Calculated properties

[mBJ] cubic Lu2Ni2O7 (No. 227): electron band mass = 0.96 m_e
[DFT (r2SCAN)] BaHSeI (P63mc): electron band mass = 0.71 m_e